First-principles data

hydroxylated (0001) surface of wurtzite ZnO with 5.6 bridging OH groups per nm², C atom (in C2H5; bonded to 3 H and C) of reacted AlEt3 (split into C4H10Al (on O) and C2H5 (on Zn)), 0.92 nm⁻² coverage by r2SCAN+rVV10 (remark: the slab has an unscreened polarization field; other products may be lower) -> bond length d(C-H) 1.10 Å, C–C bond length 1.53 Å, vertical distance above the highest heavy atom of the adsorbate-free surface 1.4 Å